Simulation summary

HSE06 gives Ta3NbNi2 in Fmm2 a cell volume per atom of 15.4 Å³/atom. GGA-PBEsol predicts that MgCdBe4Te6 in P3m1 has a cell volume per atom of 25.6 Å³/atom. r2SCAN+D3(BJ) predicts that InBiS3 in C2/m has a cell volume per atom of 25.1 Å³/atom. LDA gives Cu2CdSnTe4 in I-42m (+0.75% axial strain in the [100] direction) a cell volume per atom of 28.3 Å³/atom. SevenNet-0 (machine-learned potential) predicts that Ca2MgNSb in P4/mmm has a cell volume per atom of 21.0 Å³/atom. HSEsol predicts that ordered Cd0.5Zn0.5S in Cm has a cell volume per atom of 21.8 Å³/atom. optB88-vdW predicts that Rb2KInBr4 in P2/m has a cell volume per atom of 38.5 Å³/atom. GGA-PBEsol gives Hg2Zn3Se4Te in R3m (-0.5% (0001) biaxial strain) a cell volume per atom of 25.8 Å³/atom.